Calculated properties

crystal & space group & system & functional & WF [eV] \\
\hline
(110)-oriented Sc$_{5}$Ga$_{2}$Sb surface & Cmcm & - & r²SCAN+rVV10 & 4.47 \\
(10$\bar{1}$6)-oriented Sc$_{4}$SbS$_{3}$ surface & P6$_{3}$/mmc & - & r²SCAN+rVV10 & 3.62 \\
(104)-oriented Ta$_{5}$Mn$_{3}$ surface & P4/mmm & without spin polarization & r2SCAN & 4.74 \\
(111)-oriented Hf$_{2}$Ga surface & I4/mcm & - & r2SCAN & 3.85 \\
(40$\bar{1}$)-oriented BaCu$_{2}$Sn$_{2}$ surface & C2/m & - & r²SCAN+rVV10 & 3.34 \\
(111)-oriented Ca$_{2}$Zn$_{7}$Ga surface & P$\bar{4}$m2 & - & r2SCAN & 3.78 \\
(310)-oriented Fe$_{4}$Ge surface & I4/m & - & r2SCAN & 4.65 \\
(111)-oriented Sc$_{2}$GaP surface & Cmcm & - & r2SCAN & 3.98 \\
Mn3Pd7 & C2/m & (010) surface & r2SCAN & 4.57 \\
(10$\bar{3}$)-oriented Pd$_{3}$AgBi surface & P2$_{1}$/m & - & r²SCAN+rVV10 & 4.66 \\
(211)-oriented ordered W$_{0.75}$Mo$_{0.25}$ surface & Fm$\bar{3}$m & - & r2SCAN & 4.23 \\
(110)-oriented Zr$_{2}$RhCu surface & Fm$\bar{3}$m & - & r²SCAN+rVV10 & 3.86 \\